Computed values

According to PW91, trigonal YAlN₂ (space group P3m1) has an average electron effective mass of 0.26 m0.